DFT results

When HfSe (space group P-6m2, #187) is calculated with PET-OMAD-S (machine-learned potential), the Hill-averaged shear modulus G_H is 91.12 GPa, the Young's modulus (Voigt–Reuss–Hill average) is 223.8 GPa, the elastic tensor component C11 is 216.1 GPa, the elastic tensor component C12 is 77.52 GPa, the elastic tensor component C13 is 96.07 GPa and the elastic tensor component C33 is 277.8 GPa. When MgWS4 (space group C2/c) is calculated with r2SCAN+rVV10, the average first-shell bond length around the S site is 2.376 angstrom.